First-principles data

peroxide center from intrinsic hole trapping (q = +2) in amorphous indium-gallium-zinc oxide with a metal atom ratio of 4:1:1, on atoms within a few Å of an O site at the top of the valence band, originally bonded to Zn at 2.01 Å, Zn at 2.02 Å, In at 2.13 Å, In at 2.27 Å by HSE06 (remark: a learned potential made the glass; not checked against measurements, and a related check on crystals missed; one site in one model) -> (+2/0) thermodynamic transition level below the conduction band edge 1.08 eV, (+2/0) thermodynamic transition level above the valence band edge 1.02 eV
interstitial O<sub>2</sub> in amorphous InGaZnO_x (In:Ga:Zn = 2:1:2), at a site beside a void where it rests at charge 0 as a triplet O2 molecule, with O bonded to no metal, and O bonded to Zn at 2.32 Å by r²SCAN (remark: a learned potential made the glass; not checked against measurements, and a related check on crystals missed; one site in one model; includes a lasting rearrangement of the glass) -> (0/−1) thermodynamic transition level below the conduction band edge 0.54 eV, (−1/−2) thermodynamic transition level below the conduction band edge 0.32 eV
an interstitial O2 molecule in amorphous Ga-Zn oxide (Ga:Zn = 5:1), at a site beside a void where it rests at charge 0 as a triplet O2 molecule, with O bonded to no metal, and O bonded to no metal by HSE06 (remark: a learned potential made the glass; not checked against measurements, and a related check on crystals missed; one site in one model) -> (0/−2) thermodynamic transition level below the conduction band edge 0.83 eV, (0/−1) thermodynamic transition level below the conduction band edge 1.07 eV, (−1/−2) thermodynamic transition level below the conduction band edge 0.59 eV
O_i defect in amorphous In-Ga oxide, cation ratio In:Ga = 1:2, at a site where it rests at charge 0 as a peroxide ion, with O bonded to Ga at 1.83 Å, In at 2.26 Å, and O bonded to In at 2.14 Å, In at 2.45 Å by r²SCAN (remark: a learned potential made the glass; not checked against measurements, and a related check on crystals missed; a single hole may be bound too weakly; one site in one model; includes a lasting rearrangement of the glass) -> (0/−1) thermodynamic transition level below the conduction band edge 1.01 eV, (−1/−2) thermodynamic transition level below the conduction band edge 1.14 eV, (0/−1) thermodynamic transition level above the valence band edge 0.73 eV, (−1/−2) thermodynamic transition level above the valence band edge 0.60 eV
O at an interstitial site in low-density amorphous InGaZnO<sub>4</sub>, ρ = 5.53 g cm⁻³, at a site where it rests at charge 0 as a peroxide ion, with O bonded to Ga at 1.86 Å, and O bonded to Zn at 2.12 Å, Zn at 2.14 Å, In at 2.22 Å by HSE06 (relaxed in HSE06) (remark: a learned potential made the glass; not checked against measurements, and a related check on crystals missed; the RPA puts such levels lower in energy; one site in one model; the glass itself moved as HSE06 relaxed it) -> (0/−2) thermodynamic transition level below the conduction band edge 0.70 eV
nitrogen incorporated in place of oxygen in an amorphous oxide of In, Ga and Zn in the atomic ratio 3:2:1, at an O site originally bonded to In at 2.08 Å, In at 2.13 Å, In at 2.27 Å by HSE06 (remark: a learned potential made the glass; not checked against measurements, and a related check on crystals missed; a single hole may be bound too weakly; one site in one model) -> (+1/0) thermodynamic transition level below the conduction band edge 0.51 eV, (0/−1) thermodynamic transition level below the conduction band edge 0.98 eV, (+1/0) thermodynamic transition level above the valence band edge 1.88 eV, (0/−1) thermodynamic transition level above the valence band edge 1.40 eV
O_i in a-In-Ga-Zn-O (In:Ga:Zn = 1:2:1), at a site where it rests at charge 0 as a peroxide ion, with O bonded to Ga at 1.89 Å, Zn at 2.09 Å, and O bonded to Zn at 2.03 Å, In at 2.16 Å by DD-PBE0 (remark: a learned potential made the glass; not checked against measurements, and a related check on crystals missed; a single hole may be bound too weakly; one site in one model; a lower form of another sort isn't counted) -> (0/−1) thermodynamic transition level below the conduction band edge 0.71 eV, (−1/−2) thermodynamic transition level below the conduction band edge 2.43 eV, (0/−1) thermodynamic transition level above the valence band edge 3.24 eV, (−1/−2) thermodynamic transition level above the valence band edge 1.52 eV
interstitial H in amorphous In-Ga-Zn oxide (In:Ga:Zn = 3:1:1), 168-atom sample no. 5 by HSE06 (relaxed in HSE06) (remark: a learned potential made the glass; not checked against measurements; the RPA puts such levels lower in energy) -> position of the (+1/-1) defect level below the bottom of the conduction band (energetically most favourable site for each charge, hydride centres only at -1) -0.96 eV, (+1/-1) charge transition level below the conduction band minimum, between the most stable site of each charge state -0.52 eV